DFT results

Task: estimate the r2SCAN result for TaRh (space group #123).
Answer: bulk modulus B 257 GPa

Task: estimate the MACE-MPA-0+D3(BJ) (machine-learned potential) result for ScSeCl (space group #59).
Answer: bulk modulus B 37 GPa

Task: estimate the EAM (force field) result for Ag₃CuAl₄ (space group #47).
Answer: bulk modulus B 114 GPa

Task: estimate the PBEsol result for ZrCo3Ge2Si2 (space group Pm).
Answer: bulk modulus B 161 GPa

Task: estimate the SevenNet-0 (machine-learned potential) result for Cr₃Au (space group #65) (remark: not the ground state; doubtful: the cell is unstable against strain in DFT).
Answer: bulk modulus B 275 GPa

Q: What does PBEsol give for Au₃Sn₄ (space group #166)?
A: The bulk modulus B is 73 GPa.

Task: estimate the PBEsol result for Ti2VAu (space group Ama2).
Answer: bulk modulus B 172 GPa

Q: What does SevenNet-l3i5 (machine-learned potential) give for K₂CaSnO₄ (space group #10)?
A: The bulk modulus B is 75 GPa.